Calculated properties

[DFT-r2SCAN] orthorhombic NbVFe (space group Imma): longest distance from Nb to its first shell of neighbours = 3.052 Å
[DFT-PBEsol] orthorhombic Ga₂NSb (space group Pmc2₁), at p = 6 GPa (remark: without LO-TO splitting): top optical phonon = 600 cm⁻¹